{"compound": "monoclinic KPdSn", "space_group": "C2/m, No. 12", "method": "r2SCAN", "plasma energy ħω_p [eV]": 2.98, "root-mean-square Fermi velocity [×10⁵ m/s]": 6.60, "product of electrical resistivity ρ and carrier mean free path λ [×10⁻¹⁶ Ω m²]": 37.5, "minimum unscreened plasma frequency [eV]": 0.32, "ħω_p (max) [eV]": 3.83, "electrical resistivity times electron mean free path (ρ·λ) for transport along the best axis [×10⁻¹⁶ Ω m²]": 22.4}